| Crystal | Symmetry | Case | Method | Remark | Result |
|---|---|---|---|---|---|
| Ga3AlP4 | P-43m | Ag on Ga's site, an ordered alloy | r2SCAN meta-GGA | this charge state isn't settled | Bader charge on Ag for defect charge state q = 0 0.18 e |
| AgCl(100) slab | - | top Ag atom (originally bonded to 4 Cl) carrying 1 Br (the surface has 1 Cl fewer), lateral cell area of 1.81 nm² | r2SCAN+rVV10 | the whole slab distorted, so it may not be the real surface | Bader atomic charge of Ag 0.56 e; outward relaxation of the Ag atom -0.04 angstrom; shortest bond distance from the Ag atom to the surface 2.59 angstrom; Nb(Ag–surface), remaining 2 |